Calculated properties

formula, symmetry, system, theory, result, experimental value
MgHfRh2, "Fm-3m, #225", -, PBEsol, theoretical density 10.86 g/cm3; D(EF) 0.24 per eV per atom, -
Ni2PdBe2, I4/mmm, -, r2SCAN, theoretical density 8.02 g/cm3; decomposition energy (negative if stable) 57 meV atom⁻¹; cohesive energy Ec 4.57 eV per atom; D(EF) 0.46 per eV per atom, -
CsYZnSe3, "Cmcm, #63", -, r²SCAN+rVV10, theoretical density 4.90 g/cm3; decomposition energy (negative if stable) -27 meV atom⁻¹; cohesive energy Ec 4.15 eV per atom, "density = 4.864 g/cm³ (orthorhombic, single crystal, 153 K, X-ray density)"
Rb2TlAgBr6, "P2_1/c, #14", -, r²SCAN+rVV10, theoretical density 4.96 g/cm3; decomposition energy (negative if stable) -14 meV atom⁻¹; cohesive energy Ec 2.77 eV per atom, -
YThC2N, "Cm, #8", -, r2SCAN, theoretical density 7.77 g/cm3; decomposition energy (negative if stable) 114 meV atom⁻¹; cohesive energy Ec 6.92 eV per atom; D(EF) 0.24 per eV per atom, -
Na2RuPdAs2, "P4/nmm, #129", -, r2SCAN, theoretical density 5.70 g/cm3; decomposition energy (negative if stable) 54 meV atom⁻¹; cohesive energy Ec 3.52 eV per atom; D(EF) 0.55 per eV per atom, -
BaSrPt, R3m, -, r2SCAN, theoretical density 5.50 g/cm3; decomposition energy (negative if stable) 23 meV atom⁻¹; cohesive energy Ec 3.87 eV per atom; D(EF) 0.38 per eV per atom, -
La2MgSi2Te2, P-3m1, -, r2SCAN, theoretical density 5.49 g/cm3; decomposition energy (negative if stable) 10 meV atom⁻¹; cohesive energy Ec 4.51 eV per atom; D(EF) 0.25 per eV per atom, -
SrSiH6, "R-3m, #166", -, r²SCAN+rVV10, theoretical density 2.63 g/cm3; decomposition energy (negative if stable) 7 meV atom⁻¹; cohesive energy Ec 2.89 eV per atom, -
KAgI2, Pnma, -, r²SCAN+rVV10, theoretical density 4.46 g/cm3; decomposition energy (negative if stable) 19 meV atom⁻¹; cohesive energy Ec 2.71 eV per atom, -
Zn3WN4, "I-42m, #121", -, LDA, theoretical density 7.78 g/cm3, -
KAsH2, "C2, #5", -, r²SCAN+rVV10, theoretical density 2.36 g/cm3; decomposition energy (negative if stable) -2 meV atom⁻¹; cohesive energy Ec 2.46 eV per atom, -
Ca2Mg3Ag, "P6_3/mmc, #194", -, r2SCAN, theoretical density 2.78 g/cm3; decomposition energy (negative if stable) 20 meV atom⁻¹; cohesive energy Ec 2.21 eV per atom; D(EF) 0.66 per eV per atom, -
La2TaON3, I4mm, -, r2SCAN, theoretical density 8.21 g/cm3; cohesive energy Ec 6.83 eV per atom, -
NaCa2SbTe4, "Cm, #8", -, r2SCAN, theoretical density 4.74 g/cm3; decomposition energy (negative if stable) 29 meV atom⁻¹; cohesive energy Ec 3.31 eV per atom, -
AgCaTeF, "P4/nmm, #129", -, r²SCAN+rVV10, theoretical density 5.98 g/cm3; decomposition energy (negative if stable) 30 meV atom⁻¹; cohesive energy Ec 4.28 eV per atom, -
Mn4Si7, P-4c2, -, r2SCAN, theoretical density 5.39 g/cm3; cohesive energy Ec 4.39 eV per atom, density = 5.186 g/cm³ (tetragonal Mn4Si7 type)
LiGe, "P4/mmm, #123", -, r2SCAN, theoretical density 4.27 g/cm3; decomposition energy (negative if stable) 47 meV atom⁻¹; cohesive energy Ec 2.98 eV per atom; D(EF) 0.27 per eV per atom, LiGe (I41/a): density = 3.75 g/cm³
KHoTi2O6, Pmc21, -, r2SCAN, theoretical density 5.71 g/cm3; decomposition energy (negative if stable) 11 meV atom⁻¹, -
LuZnSi, "P-6m2, #187", -, r²SCAN+rVV10, theoretical density 8.16 g/cm3; decomposition energy (negative if stable) 12 meV atom⁻¹; cohesive energy Ec 4.33 eV per atom; D(EF) 0.33 per eV per atom, -
Ca(OH)Cl, P63mc, -, r²SCAN+rVV10, theoretical density 2.46 g/cm3; decomposition energy (negative if stable) -65 meV atom⁻¹; cohesive energy Ec 4.58 eV per atom, -
YP2O6F, Cmcm, -, r2SCAN, theoretical density 3.37 g/cm3; decomposition energy (negative if stable) 56 meV atom⁻¹; cohesive energy Ec 5.79 eV per atom, -
Ti3NbAs2, "Immm, #71", -, r2SCAN, theoretical density 6.52 g/cm3; D(EF) 0.44 per eV per atom, -
Li3AgCr2O8, "P-4, #81", spin polarization neglected, r2SCAN, theoretical density 3.21 g/cm3; cohesive energy Ec 4.52 eV per atom, -
MoBeGa2, "I4/mmm, #139", -, r2SCAN, theoretical density 7.67 g/cm3; decomposition energy (negative if stable) 57 meV atom⁻¹; cohesive energy Ec 3.95 eV per atom; D(EF) 0.07 per eV per atom, -
Y2O3, Pbcn, -, r2SCAN, theoretical density 5.32 g/cm3; decomposition energy (negative if stable) 64 meV atom⁻¹; cohesive energy Ec 7.16 eV per atom, "Y2O3 (cubic, Ia-3): cohesive energy = 7.27 eV per atom (atomization enthalpy at 298 K, thermochemical cycle); Y2O3 (phase not stated): density = 5.061 g/cm³ (single crystal, 108 K)"
Ba5Zr5Ge2S19, "P2_1, #4", -, r²SCAN+rVV10, theoretical density 4.17 g/cm3; decomposition energy (negative if stable) 27 meV atom⁻¹; cohesive energy Ec 5.27 eV per atom, -
gallium monosulfide (GaS), "Pnnm, #58", -, r2SCAN, theoretical density 3.70 g/cm3; decomposition energy (negative if stable) 65 meV atom⁻¹, "GaS (hexagonal (lamellar), P63/mmc): density = 3.86 g/cm³"
Ti2Cu2In, "P4/mbm, #127", -, r2SCAN, theoretical density 7.19 g/cm3; decomposition energy (negative if stable) 34 meV atom⁻¹; cohesive energy Ec 4.10 eV per atom; D(EF) 0.25 per eV per atom, -
Na2TlGaTe4, "I-42m, #121", -, r²SCAN+rVV10, theoretical density 5.78 g/cm3; decomposition energy (negative if stable) 44 meV atom⁻¹; cohesive energy Ec 2.81 eV per atom, -
Na3ScGe2O7, "Pnma, #62", -, r2SCAN, theoretical density 3.55 g/cm3; decomposition energy (negative if stable) 19 meV atom⁻¹; cohesive energy Ec 4.99 eV per atom, -
PtTe, "R-3m, #166", -, r2SCAN, theoretical density 10.89 g/cm3; decomposition energy (negative if stable) 143 meV atom⁻¹; cohesive energy Ec 4.21 eV per atom; D(EF) 0.50 per eV per atom, -